First-principles data

optB88-vdW run on In8SiGe3O4 (C2) (remark: doubtful: it includes the strain energy of another functional's geometry) finished: In2GeO–In2SiO mixing energy (I-42d endmembers as reference) = 0.631 meV/atom